Computed values

ThPt2(001) surface in I4/mmm, No. 139 / DFT-r2SCAN / γ_surf: 1.15 J/m2
YTiSi in P4/nmm, No. 129 / r2SCAN, for the best-conducting or the mean polarisation (remark: above a zero of ε1 at 0.64 eV that is too damped to count) / lowest plasmon resonance energy (max-conductivity or avg. polarization): 15.23 eV
Nb2Te2Se in P2_1/m, No. 11 / DFT-r2SCAN / formation enthalpy: -0.67 eV atom⁻¹
Ag2CdSnSe2S2 in C2 / DFT-r2SCAN / volumetric mass density: 5.30 g/cm3 / energy relative to the most stable decomposition products: 4 meV per atom / E_coh per atom: 3.06 eV atom⁻¹
KSmB12(100) surface in Fm-3m, No. 225 / DFT-r2SCAN / electron work function: 3.53 eV
Fe4CoSiB2 in I4/mcm / DFT-r2SCAN / K0: 208 GPa
Ti2SnO6 in P-31m, No. 162 / an optimally tuned hybrid (PBE-based, with a spin-orbit correction) / offset of the lowest direct gap above the band gap, calculated with the optimally tuned hybrid: 0.50 eV
chalcopyrite copper aluminum ditelluride, temperature: 300 / Boltzmann equation in r2SCAN / r2SCAN direction-averaged lattice thermal conductivity κL at 300 K: 9.8 W/(m K) / κ_lat along the lowest-conductivity axis (T = 300 K, BTE, r²SCAN): 9.68 W/(m K) / highest-to-lowest directional ratio of lattice thermal conductivity κl at 300 K obtained by solving the BTE with r2SCAN force constants: 1.02 / average phonon linewidth-to-frequency ratio at 300 K from the Boltzmann transport equation with r2SCAN: 1.07 % / off-diagonal share of the lattice thermal conductivity at 300 K from r2SCAN Boltzmann transport: 1.14 %; vs lab value: thermal conductivity 0.032 W/(cm K) (chalcopyrite)